Computed values

According to HSE06 on r²SCAN geometries, an O atom (bonded to 1 Ga and 3 Zn; 2.73 Å from the defect) at interstitial H (charge -1; as H on metal; nearest metals Ga at 1.7 Å, Zn at 1.8 Å, Ga at 2.5 Å, In at 2.9 Å and In at 3.2 Å) in amorphous InGaZnO4 (cooled at 3 K/ps) (remark: such values missed their lab check; a learned potential made the glass; usually not the lowest form at this charge) has a ¹⁷O NMR quadrupolar coupling parameter C_Q of -3.38 MHz.